compound, system, functional, Sn-Ge internuclear distance across the new bond in the optimized product structure [Å], H-Ge internuclear distance across the new bond in the optimized product structure [Å]
"bare germanium (001) wafer surface, 2×1 reconstructed", "reaction SnH4(g) → SnH3* + H* (dissociative adsorption) at the two atoms of one dimer (bare Ge and bare Ge), surface cell area 2.56 nm²", r²SCAN+rVV10, 2.61, 1.54